Computed values

At the r2SCAN level, NiPt (space group I41/amd) shows an unscreened free-carrier plasma energy ħω_p of 5.76 eV, a lowest unscreened intraband plasma energy over electric-field directions of 5.68 eV, a plasmonic FOM (−Re ε/Im ε) at 633 nm of 0.72, a solar absorptance αs (opaque) of 27 %, a VLT (10 nm film) of 19 % and a hyperbolic spectral bandwidth Δ(ħω) of 0.00 eV.